compound	space group	functional	result
Co$_{2}$GaTi	P4/mmm	DFT (r2SCAN)	field gradient Vzz (Co) -3.64 ×10²¹ V/m²; field gradient's asymmetry (Co) 0.18; quadrupole coupling size (Co) 37.0 MHz; highest NQR line (Co) 7.90 MHz; field gradient Vzz (Ti) -0.80 ×10²¹ V/m²; field gradient's asymmetry (Ti) 0.00
Cu$_{2}$In$_{4}$Sc$_{3}$	C2/m	DFT (r2SCAN)	field gradient Vzz (Cu) 1.99 ×10²¹ V/m²; field gradient's asymmetry (Cu) 0.15; quadrupole coupling size (Cu) 10.6 MHz; highest NQR line (Cu) 5.31 MHz
strontium cobaltite (SrCoO$_{3}$)	C2/c	r2SCAN+U	field gradient Vzz (Sr) 5.71 ×10²¹ V/m²; field gradient's asymmetry (Sr) 0.27; quadrupole coupling size (Sr) 42.1 MHz; highest NQR line (Sr) 6.98 MHz; field gradient Vzz (Co) -13.7 ×10²¹ V/m²; field gradient's asymmetry (Co) 0.26
Li$_{4}$O$_{5}$Ta	I4/m	DFT (r2SCAN)	field gradient Vzz (Li) -0.09 ×10²¹ V/m²; field gradient's asymmetry (Li) 0.46; quadrupole coupling size (Li) 0.088 MHz; highest NQR line (Li) 0.046 MHz; field gradient Vzz (Ta) 32.6 ×10²¹ V/m²; field gradient's asymmetry (Ta) 0.00
MoTi$_{5}$Zn$_{2}$	I4/mmm	DFT (r2SCAN)	field gradient Vzz (Mo) 7.74 ×10²¹ V/m²; field gradient's asymmetry (Mo) 0.00; quadrupole coupling size (Mo) 4.12 MHz; highest NQR line (Mo) 1.24 MHz; field gradient Vzz (Zn) -3.64 ×10²¹ V/m²; field gradient's asymmetry (Zn) 0.00
La2Pd6Ge	C2/m	DFT (r2SCAN)	field gradient Vzz (La) 1.14 ×10²¹ V/m²; field gradient's asymmetry (La) 0.28; quadrupole coupling size (La) 5.68 MHz; highest NQR line (La) 1.21 MHz; field gradient Vzz (Ge) -6.61 ×10²¹ V/m²; field gradient's asymmetry (Ge) 0.46
2H-LiNbSe$_{2}$	-	DFT (r2SCAN)	field gradient Vzz (Li) -0.046 ×10²¹ V/m²; field gradient's asymmetry (Li) 0.00; quadrupole coupling size (Li) 0.045 MHz; highest NQR line (Li) 0.022 MHz; field gradient Vzz (Nb) -3.33 ×10²¹ V/m²; field gradient's asymmetry (Nb) 0.00
AsO$_{3}$Rb$_{3}$	P2$_{1}$3	DFT (r2SCAN)	field gradient Vzz (As) -20.9 ×10²¹ V/m²; field gradient's asymmetry (As) 0.00; quadrupole coupling size (As) 157 MHz; highest NQR line (As) 78.5 MHz; field gradient Vzz (O) 9.48 ×10²¹ V/m²; field gradient's asymmetry (O) 0.10
Ti6CuBi2	P-62m	DFT (r2SCAN)	field gradient Vzz (Cu) 0.25 ×10²¹ V/m²; field gradient's asymmetry (Cu) 0.75; quadrupole coupling size (Cu) 1.36 MHz; highest NQR line (Cu) 0.739 MHz; field gradient Vzz (Bi) 14.6 ×10²¹ V/m²; field gradient's asymmetry (Bi) 0.11
AlPt$_{5}$Sb	P4/mmm	DFT (r2SCAN)	field gradient Vzz (Al) -0.52 ×10²¹ V/m²; field gradient's asymmetry (Al) 0.00; quadrupole coupling size (Al) 1.83 MHz; highest NQR line (Al) 0.548 MHz; field gradient Vzz (Sb) -2.90 ×10²¹ V/m²; field gradient's asymmetry (Sb) 0.00
C2H9AgN2O2	No. 14	r2SCAN+rVV10	field gradient Vzz (Ag) -25.3 ×10²¹ V/m²; field gradient's asymmetry (Ag) 0.01
Al$_{3}$Au$_{2}$La	P6/mmm	DFT (r2SCAN)	field gradient Vzz (La) 7.05 ×10²¹ V/m²; field gradient's asymmetry (La) 0.00; quadrupole coupling size (La) 35.1 MHz; highest NQR line (La) 7.53 MHz; field gradient Vzz (Al) 0.79 ×10²¹ V/m²; field gradient's asymmetry (Al) 0.54
Ge$_{6}$PdYb$_{2}$	Amm2	DFT (r2SCAN)	field gradient Vzz (Pd) -5.61 ×10²¹ V/m²; field gradient's asymmetry (Pd) 0.58; quadrupole coupling size (Pd) 89.6 MHz; highest NQR line (Pd) 25.4 MHz
BiFe$_{2}$O$_{9}$Si$_{2}$	P1	r2SCAN+U+rVV10	field gradient Vzz (Bi) -42.6 ×10²¹ V/m²; field gradient's asymmetry (Bi) 0.20; quadrupole coupling size (Bi) 435 MHz; highest NQR line (Bi) 72.2 MHz
Ba$_{2}$Ce$_{3}$O$_{8}$	C2/m	DFT (r2SCAN)	field gradient Vzz (Ba) -5.00 ×10²¹ V/m²; field gradient's asymmetry (Ba) 0.18; quadrupole coupling size (Ba) 28.5 MHz; highest NQR line (Ba) 14.3 MHz
La2Zn2Si3	Cmcm	DFT (r2SCAN)	field gradient Vzz (Zn) 2.11 ×10²¹ V/m²; field gradient's asymmetry (Zn) 0.78; quadrupole coupling size (Zn) 6.22 MHz; highest NQR line (Zn) 1.70 MHz
CdGeI$_{6}$Rb$_{2}$	R-3	r2SCAN+rVV10	field gradient Vzz (Ge) 0.35 ×10²¹ V/m²; field gradient's asymmetry (Ge) 0.00; quadrupole coupling size (Ge) 1.64 MHz; highest NQR line (Ge) 0.274 MHz; field gradient Vzz (I) 42.3 ×10²¹ V/m²; field gradient's asymmetry (I) 0.05
AlInSe$_{3}$	Cmc2$_{1}$	r2SCAN+rVV10	field gradient Vzz (In) 4.09 ×10²¹ V/m²; field gradient's asymmetry (In) 0.46; quadrupole coupling size (In) 76.4 MHz; highest NQR line (In) 12.5 MHz; field gradient Vzz (Al) 1.23 ×10²¹ V/m²; field gradient's asymmetry (Al) 0.62
O$_{6}$SbSnV	P-31c	r2SCAN+U	field gradient Vzz (Sb) 3.32 ×10²¹ V/m²; field gradient's asymmetry (Sb) 0.01; quadrupole coupling size (Sb) 43.6 MHz; highest NQR line (Sb) 13.1 MHz; field gradient Vzz (O) -10.0 ×10²¹ V/m²; field gradient's asymmetry (O) 0.91
Ca$_{3}$Ga$_{2}$O$_{6}$	I4/mmm	DFT (r2SCAN)	field gradient Vzz (Ga) 2.63 ×10²¹ V/m²; field gradient's asymmetry (Ga) 0.00; quadrupole coupling size (Ga) 10.9 MHz; highest NQR line (Ga) 5.43 MHz
Hf$_{2}$O$_{5}$S$_{2}$Y$_{2}$	I4/mmm	DFT (r2SCAN)	field gradient Vzz (S) -0.68 ×10²¹ V/m²; field gradient's asymmetry (S) 0.00; quadrupole coupling size (S) 1.14 MHz; highest NQR line (S) 0.569 MHz
MgAl2Br8	C2/c	r2SCAN+rVV10	field gradient Vzz (Mg) -0.35 ×10²¹ V/m²; field gradient's asymmetry (Mg) 0.11; quadrupole coupling size (Mg) 1.66 MHz; highest NQR line (Mg) 0.498 MHz; field gradient Vzz (Al) -1.45 ×10²¹ V/m²; field gradient's asymmetry (Al) 0.34
Al$_{7}$Cu$_{2}$LaY$_{2}$	R-3m	DFT (r2SCAN)	field gradient Vzz (Cu) -0.64 ×10²¹ V/m²; field gradient's asymmetry (Cu) 0.00; quadrupole coupling size (Cu) 3.42 MHz; highest NQR line (Cu) 1.71 MHz
Hf5Ge2Sb2	Cmce	DFT (r2SCAN)	field gradient Vzz (Ge) 6.01 ×10²¹ V/m²; field gradient's asymmetry (Ge) 0.09; quadrupole coupling size (Ge) 28.5 MHz; highest NQR line (Ge) 4.74 MHz; field gradient Vzz (Sb) 6.81 ×10²¹ V/m²; field gradient's asymmetry (Sb) 0.41
Cu$_{4}$Ge$_{4}$Ti$_{3}$	Immm	DFT (r2SCAN)	field gradient Vzz (Cu) -1.06 ×10²¹ V/m²; field gradient's asymmetry (Cu) 0.14; quadrupole coupling size (Cu) 5.66 MHz; highest NQR line (Cu) 2.84 MHz
CuCrZrS4	P2/m	DFT (r2SCAN)	field gradient Vzz (Cu) 0.77 ×10²¹ V/m²; field gradient's asymmetry (Cu) 0.35; quadrupole coupling size (Cu) 4.10 MHz; highest NQR line (Cu) 2.09 MHz; field gradient Vzz (Cr) -1.31 ×10²¹ V/m²; field gradient's asymmetry (Cr) 0.81
Tl2SrTe2	R-3m	r2SCAN+rVV10	field gradient Vzz (Te) -3.36 ×10²¹ V/m²; field gradient's asymmetry (Te) 0.00
Sr4Ni	Cmce	r2SCAN+rVV10	field gradient Vzz (Ni) 1.06 ×10²¹ V/m²; field gradient's asymmetry (Ni) 0.23; quadrupole coupling size (Ni) 4.16 MHz; highest NQR line (Ni) 2.10 MHz
ordered Cu$_{2}$Hg$_{0.6}$Zn$_{0.4}$SnS$_{4}$	C2	DFT (r2SCAN)	field gradient Vzz (Zn) -0.41 ×10²¹ V/m²; field gradient's asymmetry (Zn) 0.42; quadrupole coupling size (Zn) 1.20 MHz; highest NQR line (Zn) 0.350 MHz
Cs3Cu2SnBr9	P-3m1	r2SCAN+rVV10	field gradient Vzz (Cu) 0.67 ×10²¹ V/m²; field gradient's asymmetry (Cu) 0.00; quadrupole coupling size (Cu) 3.55 MHz; highest NQR line (Cu) 1.78 MHz; field gradient Vzz (Sn) 0.41 ×10²¹ V/m²; field gradient's asymmetry (Sn) 0.00
Li$_{4}$O$_{6}$PtTi	C2	DFT (r2SCAN)	field gradient Vzz (Ti) -0.42 ×10²¹ V/m²; field gradient's asymmetry (Ti) 0.09; quadrupole coupling size (Ti) 2.48 MHz; highest NQR line (Ti) 0.532 MHz
dihafnium nitride (Hf$_{2}$N)	P4$_{2}$/mnm	DFT (r2SCAN)	field gradient Vzz (Hf) 21.1 ×10²¹ V/m²; field gradient's asymmetry (Hf) 0.43; quadrupole coupling size (Hf) 1720 MHz; highest NQR line (Hf) 362 MHz; field gradient Vzz (N) -0.33 ×10²¹ V/m²; field gradient's asymmetry (N) 0.15